Computed values

crystal, system, theory, remark, "C 1s BE (vs. E_vac of the adsorbate-free surface, one-point calibration to experiment) [eV]"
monoclinic HfO2(-111) hydroxylated to 2.3 bridged and 2.3 terminal OH groups/nm², "C atom (in C9H23HfN3; bonded to H, N and C) of the adsorbed product of the step O-Hf(NEtMe)3* + O → O-Hf(NEtMe)2(NMeCHMe)* + OH (earlier: Hf(NEtMe)4 binds at O-H and loses NEtMe as HNEtMe), surface concentration Γ = 0.76 nm⁻²", PBEsol ΔSCF on r2SCAN+rVV10 geometries, "its lab check passed, but had no case like this; the product may have lower forms; about the mean of a spin-split line", 289.58